Crystal  System  Method  Remark  Quadrupole coupling C_Q of ⁶⁷Zn [MHz]  Field-gradient asymmetry η
amorphous InGaZnO4  Zn atom (bonded to 5 O at 1.87 to 2.26 Å), undefected host, quenched structure no. 5  r²SCAN  such values missed their lab check; a learned potential made the glass  28.0  0.34